First-principles data

According to PBE, cubic nickel disilicide (NiSi2) (#225) (+1.2% (001) biaxial strain) (remark: without LO-TO splitting) has a highest phonon wavenumber at q = 0 (without LO–TO splitting) of 330 cm⁻¹.

According to PBEsol, trigonal ordered In0.5Sc0.5N (#156) has an effective mass of electrons of 0.20 mₑ.